## Mg3Pd4Ga [Im-3m], wavelength: 633, thickness: 10
PBEsol results
yellowness (b*): 11
C*: 13
total solar absorptance of a smooth, flat surface: 27 %
T_vis (daylight, 10 nm thick film): 48 %
energy width of the hyperbolic regime: 0.00 eV
633 nm reflectivity contrast between light polarizations: 0 points

## Li2CaMg2Cd5 [P4/mmm], wavelength: 300, thickness: 10
PBEsol results
yellowness (b*): 4
C*: 4
total solar absorptance of a smooth, flat surface: 18 %
T_vis (daylight, 10 nm thick film): 30 %
energy width of the hyperbolic regime: 0.00 eV
300 nm reflectivity contrast between light polarizations: 2 points

## Au5Ga4Sb3 [R-3m], wavelength: 633, thickness: 10
PBEsol results
yellowness (b*): 1
C*: 1
total solar absorptance of a smooth, flat surface: 20 %
T_vis (daylight, 10 nm thick film): 19 %
energy width of the hyperbolic regime: 0.00 eV
633 nm reflectivity contrast between light polarizations: 0 points

## NiBe [Pm-3m], wavelength: 555, thickness: 10
PBEsol results
yellowness (b*): 4
C*: 4
total solar absorptance of a smooth, flat surface: 34 %
T_vis (daylight, 10 nm thick film): 28 %
energy width of the hyperbolic regime: 0.00 eV
555 nm reflectivity contrast between light polarizations: 0 points

## RaBaBi [I4/mmm], wavelength: 633, thickness: 10
r2SCAN+rVV10 results
yellowness (b*): 2
C*: 3
total solar absorptance of a smooth, flat surface: 65 %
T_vis (daylight, 10 nm thick film): 33 %
energy width of the hyperbolic regime: 0.18 eV
633 nm reflectivity contrast between light polarizations: 11 points

## SrCa2Cd [Cmcm], wavelength: 532, thickness: 10
PBEsol results
yellowness (b*): 5
C*: 6
total solar absorptance of a smooth, flat surface: 29 %
T_vis (daylight, 10 nm thick film): 57 %
energy width of the hyperbolic regime: 0.00 eV
532 nm reflectivity contrast between light polarizations: 12 points

## TiMo2AlC2 MAX phase, wavelength: 633, thickness: 10
PBEsol results
yellowness (b*): -1
C*: 2
total solar absorptance of a smooth, flat surface: 48 %
T_vis (daylight, 10 nm thick film): 26 %
energy width of the hyperbolic regime: 0.00 eV
633 nm reflectivity contrast between light polarizations: 1 points

## Ba8Pt3As [P-3m1], wavelength: 633, thickness: 200
PBEsol results
yellowness (b*): 10
C*: 10
total solar absorptance of a smooth, flat surface: 60 %
T_vis (daylight, 200 nm thick film): 0.0 %
energy width of the hyperbolic regime: 0.00 eV
633 nm reflectivity contrast between light polarizations: 15 points

## Zr2HIBr5 [Amm2], wavelength: 633, thickness: 10
r2SCAN results
yellowness (b*): -6
C*: 6
total solar absorptance of a smooth, flat surface: 79 %
T_vis (daylight, 10 nm thick film): 93 %
energy width of the hyperbolic regime: 1.03 eV
633 nm reflectivity contrast between light polarizations: 9 points

## LiMgPtGe [F-43m], wavelength: 633, thickness: 10
PBEsol results
yellowness (b*): -19
C*: 19
total solar absorptance of a smooth, flat surface: 41 %
light transmittance τ_v for a 10-nm-thick layer: 57 %
energy width of the hyperbolic regime: 0.00 eV

## SrGa7P [I4mm], wavelength: 532, thickness: 10
PBEsol results
yellowness (b*): 0.00
C*: 1
total solar absorptance of a smooth, flat surface: 22 %
T_vis (daylight, 10 nm thick film): 10 %
energy width of the hyperbolic regime: 0.00 eV
532 nm reflectivity contrast between light polarizations: 2 points

## BiThN [P4/nmm], wavelength: 1064, thickness: 10
r2SCAN results
yellowness (b*): 3
C*: 7
total solar absorptance of a smooth, flat surface: 50 %
T_vis (daylight, 10 nm thick film): 33 %
energy width of the hyperbolic regime: 1.19 eV
1064 nm reflectivity contrast between light polarizations: 57 points

## Li2PtSn [F-43m], wavelength: 633, thickness: 10
PBEsol results
yellowness (b*): 45
C*: 45
total solar absorptance of a smooth, flat surface: 25 %
T_vis (daylight, 10 nm thick film): 68 %
energy width of the hyperbolic regime: 0.00 eV
633 nm reflectivity contrast between light polarizations: 0 points

## In2NbS2 [R3m], wavelength: 633, thickness: 10
r2SCAN results
yellowness (b*): 1
C*: 11
total solar absorptance of a smooth, flat surface: 38 %
light transmittance τ_v for a 10-nm-thick layer: 48 %
energy width of the hyperbolic regime: 0.61 eV

## LiMgTl2 [Fm-3m], wavelength: 250, thickness: 10
PBEsol results
yellowness (b*): 21
C*: 22
total solar absorptance of a smooth, flat surface: 12 %
T_vis (daylight, 10 nm thick film): 47 %
energy width of the hyperbolic regime: 0.00 eV
250 nm reflectivity contrast between light polarizations: 0 points

## 2H-NbS2, wavelength: 633, thickness: 10
PBEsol results
yellowness (b*): -13
C*: 13
total solar absorptance of a smooth, flat surface: 67 %
T_vis (daylight, 10 nm thick film): 63 %
energy width of the hyperbolic regime: 0.00 eV
633 nm reflectivity contrast between light polarizations: 3 points

## CsCu3S3 [P-62m], wavelength: 633, thickness: 10
PBE results
yellowness (b*): 47
C*: 49
total solar absorptance of a smooth, flat surface: 58 %
light transmittance τ_v for a 10-nm-thick layer: 95 %
energy width of the hyperbolic regime: 1.27 eV

## Li6Co7Al16 [Fm-3m], wavelength: 633, thickness: 10
PBEsol results
yellowness (b*): -9
C*: 10
total solar absorptance of a smooth, flat surface: 45 %
T_vis (daylight, 10 nm thick film): 35 %
energy width of the hyperbolic regime: 0.00 eV
633 nm reflectivity contrast between light polarizations: 0 points

## Sr2Mg7P [P-3], wavelength: 633, thickness: 10
r2SCAN results
yellowness (b*): 2
C*: 3
total solar absorptance of a smooth, flat surface: 20 %
T_vis (daylight, 10 nm thick film): 26 %
energy width of the hyperbolic regime: 0.34 eV
633 nm reflectivity contrast between light polarizations: 10 points

## BaMg2SnGe [P4/nmm], wavelength: 633, thickness: 10
r2SCAN+rVV10 results
yellowness (b*): -6
C*: 6
total solar absorptance of a smooth, flat surface: 49 %
T_vis (daylight, 10 nm thick film): 23 %
energy width of the hyperbolic regime: 0.87 eV
633 nm reflectivity contrast between light polarizations: 13 points

## SrZn2 [Imma], wavelength: 555, thickness: 10
PBEsol results
yellowness (b*): 4
C*: 4
total solar absorptance of a smooth, flat surface: 33 %
T_vis (daylight, 10 nm thick film): 26 %
energy width of the hyperbolic regime: 0.00 eV
555 nm reflectivity contrast between light polarizations: 4 points

## Lu2Ni2Pb [Cmmm], wavelength: 633, thickness: 10
r2SCAN+rVV10 results
yellowness (b*): 0.00
C*: 6
total solar absorptance of a smooth, flat surface: 40 %
T_vis (daylight, 10 nm thick film): 33 %
energy width of the hyperbolic regime: 0.00 eV
633 nm reflectivity contrast between light polarizations: 19 points

## YSeS [P4/nmm], wavelength: 633, thickness: 10
PBE results
yellowness (b*): 24
C*: 32
total solar absorptance of a smooth, flat surface: 45 %
light transmittance τ_v for a 10-nm-thick layer: 79 %
energy width of the hyperbolic regime: 1.76 eV

## MoNiP8 [P-31c], wavelength: 633, thickness: 10
PBEsol results
yellowness (b*): 1
C*: 1
total solar absorptance of a smooth, flat surface: 45 %
T_vis (daylight, 10 nm thick film): 17 %
energy width of the hyperbolic regime: 0.00 eV
633 nm reflectivity contrast between light polarizations: 4 points

## KZr3C2O2 [P3m1], wavelength: 633, thickness: 10
PBEsol results
yellowness (b*): 4
C*: 17
total solar absorptance of a smooth, flat surface: 59 %
T_vis (daylight, 10 nm thick film): 59 %
energy width of the hyperbolic regime: 0.93 eV
633 nm reflectivity contrast between light polarizations: 11 points

## AgIBr [P-1], wavelength: 700, thickness: 10
r2SCAN results
yellowness (b*): 15
C*: 15
total solar absorptance of a smooth, flat surface: 57 %
T_vis (daylight, 10 nm thick film): 81 %
energy width of the hyperbolic regime: 1.83 eV
700 nm reflectivity contrast between light polarizations: 55 points

## LuPt [Pm-3m], wavelength: 633, thickness: 10
PBEsol results
yellowness (b*): 20
C*: 20
total solar absorptance of a smooth, flat surface: 35 %
T_vis (daylight, 10 nm thick film): 49 %
energy width of the hyperbolic regime: 0.00 eV
633 nm reflectivity contrast between light polarizations: 0 points

## MgIn2Te [I4/mmm], wavelength: 633, thickness: 10
PBEsol results
yellowness (b*): -2
C*: 6
total solar absorptance of a smooth, flat surface: 33 %
T_vis (daylight, 10 nm thick film): 27 %
energy width of the hyperbolic regime: 0.21 eV
633 nm reflectivity contrast between light polarizations: 28 points

## Ni4P5S3 [R3], wavelength: 633, thickness: 200
r2SCAN results
yellowness (b*): -2
C*: 2
total solar absorptance of a smooth, flat surface: 51 %
T_vis (daylight, 200 nm thick film): 0.0 %
energy width of the hyperbolic regime: 0.00 eV
633 nm reflectivity contrast between light polarizations: 2 points

## K3Pd2AuH7 [Pmmm], wavelength: 633, thickness: 10
r2SCAN+rVV10 results
yellowness (b*): 17
C*: 20
total solar absorptance of a smooth, flat surface: 44 %
T_vis (daylight, 10 nm thick film): 72 %
energy width of the hyperbolic regime: 2.06 eV
633 nm reflectivity contrast between light polarizations: 55 points

## In3Nb2MoS6 [P-62m], wavelength: 633, thickness: 10
r2SCAN results
yellowness (b*): -6
C*: 6
total solar absorptance of a smooth, flat surface: 53 %
T_vis (daylight, 10 nm thick film): 37 %
energy width of the hyperbolic regime: 0.12 eV
633 nm reflectivity contrast between light polarizations: 2 points

## Li5Hg3 [P63/mcm], wavelength: 633, thickness: 10
PBEsol results
yellowness (b*): 5
C*: 6
total solar absorptance of a smooth, flat surface: 18 %
T_vis (daylight, 10 nm thick film): 43 %
energy width of the hyperbolic regime: 0.00 eV
633 nm reflectivity contrast between light polarizations: 3 points